Within DFT (r2SCAN), BiAs₃O₉ (Cc) is found to have a formation energy of -1.27 eV atom⁻¹.
CaZn3Al2 (P6/mmm) was studied in DFT (r2SCAN), where its formation energy equals -0.25 eV atom⁻¹.